## PbCl2-type BaBrCl (Pnma)
r²SCAN+rVV10 results
formation energy: -2.7 eV/atom

## Sc₅AsS₄ (C2/m)
r²SCAN+rVV10 results
formation energy: -2.1 eV/atom

## Sr₇Co₆O₁₉ (P2/c)
r2SCAN results
formation energy: -2.1 eV/atom

## TiW₈ (I4/mmm)
r2SCAN results
formation energy: -0.1 eV/atom

## Gd₄Mo₄O₁₁ (Pbam)
r²SCAN+U results
formation energy: -2.8 eV/atom

## BaPb2O2Te (P21/m)
r²SCAN+rVV10 results
formation energy: -1.6 eV/atom

## GaAlN2 (Pmc21)
HSE06 results
formation energy: -1.0 eV/atom

## Mg3V2O8 (C2/m)
r2SCAN results
formation energy: -2.8 eV/atom

## Hg₅TeSe₄ (P3m1)
PBEsol results
formation energy: -0.2 eV/atom

## Cu24Ta8Se31S (R3m)
r²SCANh results
formation energy: -0.7 eV/atom

## TaAl7 (Fm-3m)
r2SCAN results
formation energy: -0.1 eV/atom

## Ba₂MgTi₃O₉ (P4/mmm)
r²SCAN+rVV10 results
formation energy: -3.3 eV/atom

## Mg₂ZnS₃ (Cmc2₁)
r2SCAN results
formation energy: -1.4 eV/atom

## NbTe5 (Cmcm), no spin
r²SCAN+rVV10 results
formation energy: -0.3 eV/atom

## Sr₃MgZn₇ (Cmcm)
r2SCAN results
formation energy: -0.2 eV/atom

## Cu₈Al₇RhO₁₆ (R-3m)
B3LYP results
formation energy: -2.2 eV/atom